DFT results

| Formula | Method | Density [g/cm³] | Energy above competing phases [meV/atom] | Cohesive energy [eV/atom] |
|---|---|---|---|---|
| half-Heusler FeSbTa | DFT-r2SCAN | 11.52 | -55 | 5.24 |